Simulation summary

Ni2Be3Ge in P-3m1 / r2SCAN meta-GGA / enthalpy of formation: -0.18 eV per atom
Ba3Si8Sr in P-3m1, #164 / r2SCAN meta-GGA / enthalpy of formation: -0.42 eV per atom
Cs5NiO2(O2)2 in P-1 / r2SCAN+U / enthalpy of formation: -1.21 eV per atom
BeCaSi in P63/mmc, #194 / r2SCAN meta-GGA / enthalpy of formation: -0.40 eV per atom
NiP in Pbca, #61 / r2SCAN meta-GGA / enthalpy of formation: -0.47 eV per atom
AlAsBe4Se4 in R3m, #160 / r2SCAN meta-GGA / enthalpy of formation: -0.82 eV per atom
Al4FeMnN6 in R3m, #160 / GGA-PBEsol / enthalpy of formation: -1.01 eV per atom
MgZnSb2 in P212121 / r2SCAN+rVV10 / enthalpy of formation: -0.19 eV per atom
AlFe3Y2 in R-3m, #166 / r2SCAN meta-GGA / enthalpy of formation: -0.12 eV per atom
KSe3 in C2/m, #12 / r2SCAN meta-GGA / enthalpy of formation: -0.51 eV per atom
Be5MgN4 in P63mc, #186 / HSE06 hybrid DFT / enthalpy of formation: -1.08 eV per atom
Al3Li4Nb5O25Ti3 in Cm, #8 / r2SCAN meta-GGA / enthalpy of formation: -2.94 eV per atom
CaAu2O6 in P42/mnm / r2SCAN meta-GGA / enthalpy of formation: -0.50 eV per atom
N2NbO2P in I41md, #109 / HSE06 hybrid DFT / enthalpy of formation: -1.51 eV per atom
Bi2S6Ta3 in P63/mcm, #193 / r2SCAN meta-GGA / enthalpy of formation: -1.02 eV per atom
Cl2NbO2Tl in Amm2, #38 / r2SCAN+rVV10 / enthalpy of formation: -2.06 eV per atom
SnSr2 in Pnma, #62 / r2SCAN meta-GGA / enthalpy of formation: -0.75 eV per atom
HOs3 in R-3c, #167 / r2SCAN meta-GGA / enthalpy of formation: 0.25 eV per atom
CaO8Ta2Th in C2, #5 / GGA-PBEsol / enthalpy of formation: -3.27 eV per atom
O6Pt2Sn in P21/c, #14 / HSE06 hybrid DFT / enthalpy of formation: -0.88 eV per atom
B2BaIr2 in I4/mmm, #139 / r2SCAN meta-GGA / enthalpy of formation: -0.60 eV per atom
K2NaSbSeS3 in Cm / r2SCAN+rVV10 / enthalpy of formation: -1.02 eV per atom
cubic SrHfO3 in Pm-3m / r2SCANh / enthalpy of formation: -3.63 eV per atom [experimental value: SrHfO3 (monoclinic): formation enthalpy -1783.6 kJ/mol (298 K)]
Be2Os2Sr in I4/mmm, #139 / r2SCAN meta-GGA / enthalpy of formation: 0.16 eV per atom
Ag2Ba3 in R-3, #148 / r2SCAN+rVV10 / enthalpy of formation: -0.19 eV per atom
zinc-blende CGe in F-43m, #216 / HSEsol / enthalpy of formation: 0.35 eV per atom
Bi2GeTe4 in R-3m, #166 / optB88-vdW / enthalpy of formation: -0.19 eV per atom [experimental value: formation enthalpy -114 kJ/mol]
F8H2Mn3 in C2/m, #12 / r2SCAN+U / enthalpy of formation: -2.55 eV per atom
Cd2IP in Pna21, #33 / r2SCAN meta-GGA / enthalpy of formation: -0.40 eV per atom
AgLuTe4Zn2 in R3m, #160 / r2SCAN+rVV10 / enthalpy of formation: -0.74 eV per atom
F9O6Y7 in P2/c, #13 / r2SCAN meta-GGA / enthalpy of formation: -4.26 eV per atom
Al5C3N in P63/mmc, #194 / r2SCAN meta-GGA / enthalpy of formation: -0.49 eV per atom